First-principles data

Within r2SCAN+rVV10, silicon-doped tetragonal-phase Hf$_{0.5}$Zr$_{0.5}$O$_{2}$ (P42/nmc), doping level 6.25% of cation sites (epitaxially strained to the (001) plane of the polar phase at -1% biaxial strain, in its own lowest-energy orientation, single Hf$_{15}$Zr$_{15}$Si$_{2}$O$_{64}$ SQS) (remark: the tetragonal cell is distorted, and is tetragonal only on average) is found to have an average Born effective charge of Si of 3.92 e, an average Born effective charge of Hf of 5.23 e, an average Born effective charge of Zr of 5.32 e and an average Born effective charge of O of -2.60 e.

Within PBEsol ΔSCF on r2SCAN+rVV10 geometries, a C atom (in C4H12NO3Si; bonded to 2 H, O and Si) of the adsorbed product of the step O-SiMe2(NMe2)* + O3 → O-SiMe(NMe2)(CH2-OOOH)* (earlier: SiMe2(NMe2)2 binds at O-H and loses NMe2 as HNMe2) on α-cristobalite SiO2(101) with 4.9 single silanols per nm² (coverage 0.61 per nm²) (remark: not checked against measurements; the product may have lower forms) is found to have a C 1s XPS chemical shift vs. C bonded to 3 H and one Si in gas-phase BDMADMS of 1.92 eV.

The reaction HfCp2Me2 → Hf(C5H5)2Me* + Me* (HfCp2Me2 = bis(cyclopentadienyl)dimethylhafnium) on hydroxylated m-ZrO$_{2}$($\bar{1}$11) surface (4.5 bridging OH/nm²) (lateral cell area: 1.33 nm²) was studied in optB88-vdW//r2SCAN+rVV10 (remark: r2SCAN+rVV10 missed its lab check on barriers; a lower path may exist), where its transition-state energy relative to the separated reactants equals -0.54 eV.

Within dielectric-dependent range-separated hybrid r2SCAN, a single Cl-for-S substitution in a freestanding 2H-WS$_{2}$ monolayer strained in plane to ε$_{xx}$ = ε$_{yy}$ = +4% is found to have a favored charge state with the Fermi energy at the gap centre of 1 e, a maximum stable charge state of 1 e and a lowest stable charge state of 0.00 e.

Cl on O's site in amorphous Ga-Zn oxide (Ga:Zn = 1:1) (at an O site originally bonded to Ga at 1.92 Å, Ga at 1.96 Å, Zn at 2.00 Å, Zn at 2.21 Å, Fermi level at the conduction band minimum, against ½Cl2 and ½O2) was studied in HSE06 (relaxed in HSE06) (remark: a learned potential made the glass; not checked against measurements; one site in one model; the ion has left its site, so it's more like an interstitial near a neutral vacancy; includes a lasting rearrangement of the glass), where its formation energy of the defect in the -1 charge state equals 2.33 eV.

the vapor-phase conversion of RhF$_{6}$ and Al(CH$_{3}$)$_{3}$ into Rh(CH$_{3}$)F$_{5}$ and Al(CH$_{3}$)$_{2}$F by exchange of ligands was studied in transition-state theory with Eckart tunneling on PW6B95-D3(BJ)//ωB97X-D3(BJ) (remark: not checked against measurements; in ωB97M-V at 300 °C it's limited by collisions, so only an upper bound; one step's saddle wasn't found in DFT; overstated, as the saddle lies below the reactants; the pair may be trapped as a complex), where its common logarithm of the high-pressure limiting rate coefficient in cm³ molecule⁻¹ s⁻¹ at 100 °C equals -9.5, its common logarithm of the high-pressure limiting rate coefficient in cm³ molecule⁻¹ s⁻¹ at 200 °C equals -9.5, its common logarithm of the high-pressure limiting rate coefficient in cm³ molecule⁻¹ s⁻¹ at 300 °C equals -9.4 and its common logarithm of the high-pressure limiting rate coefficient in cm³ molecule⁻¹ s⁻¹ at 400 °C equals -9.4.

The reaction [C4H9S]* + Ru(C6H6)(chd) → [C4H9S]Ru(C6H6)* + chd (Ru(C6H6)(chd) = (benzene)(1,3-cyclohexadiene)ruthenium) at a full inhibitor layer of butanethiol (bound by BuSH → C4H9S* + ½ H2; 5.6 per nm²), less one molecule per cell, on clean TiN(100) surface (lateral cell area: 1.78 nm²) was studied in r2SCAN+rVV10 (remark: not checked against measurements; the reference layer relaxed to a lower form), where its reaction energy from the separated reactants to the separated products equals 2.42 eV.

Within r2SCAN+rVV10, the reaction Mo(CO)6 → Mo(CO)5* + CO at a full inhibitor layer of butyl(dimethylamino)dimethylsilane (bound by SiMe2(nBu)(NMe2) + H* → SiC6H15* + C2H7N; 2.7 per nm²), less one molecule per cell, on a-Al$_{2}$O$_{3}$ (7.2 OH/nm²) (lateral cell area: 1.11 nm²) (remark: one patch of a glass that a learned potential made; the reference layer relaxed to a lower form; the slab has a lower form) is found to have a q$_{B}$(reacting O, TS) from Bader charge analysis of -1.43 e, a q$_{B}$(reacting Mo, TS) from Bader charge analysis of 1.54 e and a q$_{B}$(reacting C, TS) from Bader charge analysis of 1.08 e.

Within scalar-relativistic LDA, a two-atom system of uncharged B and Mg in free space (lowest state found, E(AB) − E(A) − E(B)) (remark: not checked against measurements) is found to have a V(r = 1.3 Å) of 7.733 eV, a V(r = 1.4 Å) of 5.045 eV, a V(r = 1.5 Å) of 3.068 eV, a V(r = 1.6 Å) of 1.672 eV, a V(r = 1.8 Å) of 0.139 eV and a V(r = 2 Å) of -0.644 eV.

A surface Cu atom (bonded to 9 Cu, and to N of the adsorbate; 0.2 Å above the adsorbate-free surface's top heavy atom; one of 2 alike) beside the adsorbed product of the step SiMe3(NMe2) → SiMe3* + NMe2* on Cu(111) (clean surface) (at a coverage of 1.14/nm²) was studied in PBEsol ΔSCF on r2SCAN+rVV10 geometries (remark: its lab check passed, but had no case like this; the product may have lower forms), where its BE(Cu 2p3/2) relative to the Fermi edge with single-line experimental calibration equals 932.49 eV and its copper 2p3/2 core-electron binding energy shift (ΔCEBE) from the same level in the substrate equals -0.32 eV.

Within rev-vdW-DF2, gaseous NbCl5 in the saturated vapor over solid Nb2Cl10 (molecular crystal, space group P21/c, 2 formula units per primitive cell) (remark: this method missed its lab check on differences between like compounds; melting and decomposition are ignored; this functional's sublimation energies depend on the pseudopotentials) is found to have an equilibrium mole fraction at the temperature corresponding to a vapor pressure of 1 mmHg of 1.

Within CCSD(T)//ωB97X-D3(BJ), dissociative electron capture by LaH$_{2}$(OH) in the gas phase giving LaH$_{2}$ + OH⁻ (remark: not checked against measurements) is found to have a reaction threshold energy from thermochemistry at 0 K of 3.70 eV.